{"compound": "bare W(110) slab", "system": "reaction [C3H4F3S]* + Hf(NMe2)4 → NMe2* + [C3H4F3S]Hf(NMe2)3 (Hf(NMe2)4 = tetrakis(dimethylamido)hafnium) at a full inhibitor layer of CF3C2H4SH (bound by CF3C2H4SH → C3H4SF3* + ½ H2; 6.1 per nm²), 1.48 nm² supercell", "method": "optB88-vdW//r2SCAN+rVV10", "remark": "not checked against measurements; an inhibitor lifts off the surface, over an unknown barrier; from a constrained structure, not a true saddle", "TS energy relative to separated reactants [eV]": 9.11, "activation barrier relative to the adsorbed state [eV]": 9.95}